DFT results

DFT (r2SCAN) gives SrCaAl2Si2 (#164) an average Bader charge of Sr of 1.32 e, an average Bader charge of Ca of 1.37 e, an average Bader charge of Al of 1.20 e and an average Bader charge of Si of -2.54 e. r2SCAN+rVV10 predicts that BaCeCl6 (#12) has an average Bader charge of Ba of 1.68 e, an average Bader charge of Ce of 2.21 e and an average Bader charge of Cl of -0.65 e. DFT (r2SCAN) predicts that HgHfGeO5 (C2/c) has an average Bader charge of Hg of 1.12 e, an average Bader charge of Hf of 2.79 e, an average Bader charge of Ge of 2.49 e and an average Bader charge of O of -1.28 e. DFT (r2SCAN) predicts that ordered LaIn2.5Ga0.5 (#38) has an average Bader charge of La of 1.35 e, an average Bader charge of In of -0.43 e and an average Bader charge of Ga of -0.55 e. r2SCAN+rVV10 predicts that FrPaTe3 (Pm-3m) has an average Bader charge of Fr of 0.80 e, an average Bader charge of Pa of 1.91 e and an average Bader charge of Te of -0.90 e. DFT (r2SCAN) predicts that Mg2TiRh3 (#123) has an average Bader charge of Mg of 1.58 e, an average Bader charge of Ti of 1.53 e and an average Bader charge of Rh of -1.56 e. DFT (r2SCAN) gives AlTi2V2N3 (#194) an average Bader charge of Al of -0.26 e, an average Bader charge of Ti of 1.82 e, an average Bader charge of V of 1.00 e and an average Bader charge of N of -1.79 e. DFT (r2SCAN) gives Sc4Ga2O (#11) an average Bader charge of Sc of 1.48 e, an average Bader charge of Ga of -2.25 e and an average Bader charge of O of -1.43 e. DFT (r2SCAN) predicts that CaSc3Pt8 (#160) has an average Bader charge of Ca of 1.39 e, an average Bader charge of Sc of 1.68 e and an average Bader charge of Pt of -0.80 e. r2SCAN+rVV10 predicts that Ca12As6N (#148) has an average Bader charge of Ca of 1.34 e, an average Bader charge of As of -2.32 e and an average Bader charge of N of -2.20 e. DFT (r2SCAN) gives Y2In3Sn (Pmm2) an average Bader charge of Y of 1.39 e, an average Bader charge of In of -0.63 e and an average Bader charge of Sn of -0.89 e. DFT (r2SCAN) gives La3Mg4 (#139) an average Bader charge of La of 0.30 e and an average Bader charge of Mg of -0.22 e. r2SCAN+rVV10 predicts that Cs2Te5 (Cmcm) has an average Bader charge of Cs of 0.77 e and an average Bader charge of Te of -0.31 e. DFT (r2SCAN) gives Dy3WO6(BO3) (#173) an average Bader charge of Dy of 2.27 e, an average Bader charge of W of 3.11 e, an average Bader charge of B of 2.40 e and an average Bader charge of O of -1.37 e. DFT (r2SCAN) gives KGe (#142) an average Bader charge of K of 0.75 e and an average Bader charge of Ge of -0.75 e. r2SCAN+rVV10 predicts that BaCuBiAs (#129) has an average Bader charge of Ba of 1.27 e, an average Bader charge of Cu of 0.14 e, an average Bader charge of Bi of -0.42 e and an average Bader charge of As of -0.99 e.